First-principles data

crystal & space group & system & method & remark & minimum direct G0W0 band gap (r2SCAN starting point) [eV] & minimum direct gap minus fundamental gap from G0W0 on top of r2SCAN [eV] & expt. \\
\hline
AgCd(NO2)3 & No. 146 & - & G0W0@r2SCAN & - & 4.83 & 0.02 & - \\
Rb2BiSbTe4 & No. 10 & start: r²SCAN & G0W0@r2SCAN & - & 1.92 & 0.49 & - \\
CsLi2PS4 & I-42m & - & G0W0@r2SCAN & - & 4.66 & 0.11 & - \\
HgCdSiTe4 & No. 82 & - & G0W0@r2SCAN & - & 2.14 & 0.00 & - \\
weberite-type Ho3TaO7 & - & - & G0W0@r2SCAN & 4f levels left out & 5.96 & 0.21 & - \\
Cs2SiP2 & No. 72 & start: r²SCAN & G0W0@r2SCAN & - & 2.91 & 0.34 & - \\
LiAlS2 & Pna21 & - & G0W0@r2SCAN & - & 6.31 & 0.00 & - \\
Li5Sc2TaO8 & No. 5 & - & G0W0@r2SCAN & - & 6.27 & 0.19 & - \\
NaAlSe2 & No. 122 & - & G0W0@r2SCAN & - & 4.56 & 0.00 & - \\
K2Ca3Si3O10 & No. 2 & - & G0W0@r2SCAN & - & 7.33 & 0.18 & - \\
SrCd3O4 & Cmmm & - & G0W0@r2SCAN & - & 1.39 & 0.00 & - \\
rock-salt RbCl & Fm-3m & start: r²SCAN & G0W0@r2SCAN & - & 8.32 & 0.00 & band gap = 8.2 eV (NaCl type) \\
MgScAlO4 & R3m & - & G0W0@r2SCAN & - & 7.13 & 0.04 & - \\
MgCd3Se4 & No. 215 & start: r²SCAN & G0W0@r2SCAN & - & 2.31 & 0.00 & - \\
Ag2BaSe2 & No. 164 & start: r²SCAN & G0W0@r2SCAN & - & 1.71 & 0.00 & - \\
Rb2AgScF6 & No. 148 & start: r²SCAN & G0W0@r2SCAN & - & 7.12 & 0.25 & - \\